Simulation summary

Within r2SCAN ΔSCF, an O atom (neighbours Ga at 1.93 Å (which has 4 O), Zn at 1.93 Å (4 O), In at 2.10 Å (5 O), Zn at 2.34 Å (5 O); H at 2.04 Å; 1.78 Å from the defect) at an O vacancy holding one H (charge -1; as H on metal; the missing O was bonded to 1 In, 1 Ga and 2 Zn; nearest metals Ga at 1.2 Å, Ga at 1.7 Å, Ga at 2.8 Å, Zn at 3.0 Å and In at 3.3 Å) in a-InGaZnO₄ cooled at a rate of 3 × 10¹² K/s (remark: not checked against measurements; a learned potential made the glass; it may ionize in a larger cell; metals trap two of the electrons, and in HSE06 such forms are almost never as stable as charge +1; without the cell's charged background, about 0.2 eV higher per unit of positive charge) is found to have a core-electron binding energy shift ΔCEBE of O 1s from the O mean in the defect-free film of -0.72 eV.